DFT results

With r²SCAN, we obtain for Sc3In2AlN6 in #10 a crystallographic density D_x of 5.789 g/cm³, a mean nearest-neighbour distance of 2.205 Å, a cell parameter a of 5.525 Å, a b of 3.166 Å, a unit-cell edge length c of 7.799 Å and a lattice angle β of the conventional cell of 90.30 °. Calculations on an I atom occupying a Te lattice site in Zn4SSe2Te in #25 (1 in 4) with GGA-PBEsol yield a cell parameter a of 4.009 Å, a b of 4.067 Å, a unit-cell edge length c of 11.40 Å, an average distance from the impurity site to the 4 nearest atoms of 2.780 Å and a change in cell volume per atom of 1.416 %.